With r2SCAN meta-GGA, we obtain for C at the Si site near the SiO2/polar 4H-SiC interfaces, model no. 3 (1.7 Å into the amorphous SiO2 from interface 1, the Si face, (0001), of 4H-SiC against SiO2, at a site bonded to 4 O) (remark: one site in one model; the same calculation in HSE06 missed its lab check) an effective U for charge state -1 of -1.94 eV.